Simulation summary

Task: estimate the r²SCAN result for an I_Se center (next to 3 Cd and 1 Hg) in Cd4Hg3S5Se2 (Cm, #8) (1 in every 6 substituted).
Answer: ΔE_sub 0.51 eV

Task: estimate the TASK result for a (010)-oriented InAlBP3 surface (Imm2, #44) (3.7 Å thick film).
Answer: calculated band-gap energy 1.46 eV

Task: estimate the GGA-PBEsol result for a (100)-oriented Fe4ZnGa surface (C2/m, #12) (14.0 Å thick film).
Answer: vacuum work function 4.19 eV

Q: What does r²SCAN give for the (11-20) surface of Ni2Cu4Al (R3m) (6.4 Å film)?
A: The magnetic moment is 0.16 μB/atom.

Q: What does HSE give for a neutral V_As center (site 1 of 3) in GaAl6P4As3 (R3m, #160) (42-atom supercell)?
A: The calculated energy gap between occupied and unoccupied states is 0.000 eV and the highest spin magnetic moment among all atomic sites is 0.071 μB.

Q: What does optPBE-vdW give for MoNi2Si3 (Pmc21, #26)?
A: The V/N is 13.3 Å³/atom.

Q: What does sX-LDA give for ordered BiSbS0.5Te2.5 (P2/m, #10)?
A: The calculated band-gap energy is 0.28 eV.

Q: What does GGA-PBEsol give for FeCo2Ni (P3m1) (remark: doubtful)?
A: The density of states within about 0.4 eV of the Fermi energy is 1.194 states/eV per atom, the near-E_F spin polarization is -29.89 %, the G_VRH is 109.7 GPa, the VRH Young's modulus is 283.2 GPa, the elastic tensor component C11 is 402.1 GPa and the elastic tensor component C12 is 180.2 GPa.

Task: estimate the r²SCAN+D3(BJ) result for HfZrTaTe6 (Cm, #8).
Answer: formation energy from the elements -0.79 eV per atom

Q: What does HSEsol give for a (110) film of CaLaS2 (about 12 Å thick ({100} on the underlying cubic axes), with Mg for the outermost Ca)?
A: The vacuum work function is 2.45 eV.

Q: What does GGA-PBEsol give for a Mo_Ti center (14-fold site) in Ti3SiC (Cmcm, #63) (1 in every 18 substituted)?
A: The a-axis lattice constant is 3.138 angstrom, the lattice constant b is 10.28 angstrom, the lattice parameter c is 8.156 angstrom, the average distance from the dopant site to its 2 nearest neighbors is 2.114 angstrom and the relative variation of the volume per atom is -0.498 %.

Task: estimate the HSE result for Ti4TaRu3Cu2 (R3m, #160).
Answer: density of states within about 0.2 eV of the Fermi energy 0.381 states/eV per atom

Task: estimate the revTPSS result for MgCu5 (F-43m, #216).
Answer: density of states within about 0.4 eV of the Fermi energy 0.334 states/eV per atom

Task: estimate the GGA-PBEsol result for CaAu3Sn3 (P21/m).
Answer: bulk elastic modulus 59 GPa

Task: estimate the LDA result for CrAsTe (Pca21, #29) (remark: doubtful: it includes the strain energy of another functional's geometry).
Answer: formation energy from the elements -0.04 eV per atom

Task: estimate the rev-vdW-DF2 result for a Te_S center (site 5 of 5) in HgZn5S5Se (P3m1, #156) (1 in every 20 substituted) (remark: doubtful: it includes the strain energy of another functional's geometry).
Answer: ΔE_sub 1.40 eV